Calculations on W₂₆S₅₃ in Cm with r2SCAN+D4 yield a depth of a free layer's highest filled level below the vacuum's of 5.91 eV, a step in the vacuum level across a free layer of 0.13 eV, a calculated excess of a free layer's band gap over the crystal's of 0.46 eV, a net moment of a free layer of 0 μB per nm² and an exfoliation energy of 16.1 meV/Å².